formula; symmetry; system; method; result
tetragonal In2PdNi5; I4/mmm; -; PBEsol+SOC; net magnetic moment μ 0.17 μ_B/atom
orthorhombic AlAuAg; Amm2; -; PBEsol; "electronic density of states near the Fermi level (within about 0.4 eV) 0.245 states/eV per atom; ΔE relative to the Fmm2 configuration 7.391 meV per atom"
CsTaF6; R-3m; -; r2SCAN; formation energy per atom -3.50 eV/atom
orthorhombic Sn2IrCd; Cmcm; -; PET-OMat-S (machine-learned potential); lowest zone-centre optic mode frequency (negative when imaginary) 62.02 cm^-1
tetragonal NiO2; I4_1/amd; -; r2SCAN; electronic density of states near the Fermi level (within about 0.2 eV) 0.518 states/eV per atom
orthorhombic AgCu3V6; Amm2; biaxially strained by -2% in the (100) plane; r2SCAN; "electronic density of states near the Fermi level (within about 0.2 eV) 0.732 states/eV per atom; strain energy 11.54 meV per atom; ⟨σ∥⟩ (tension positive) -7.330 GPa"
orthorhombic Ga2In2SeTe3; Fmm2; -; PET-MAD-S 1.6 (machine-learned potential); formation energy per atom -0.42 eV/atom
hexagonal Cu2ZrSi; P6_3/mmc; -; LDA; electronic density of states near the Fermi level (within about 0.2 eV) 0.185 states/eV per atom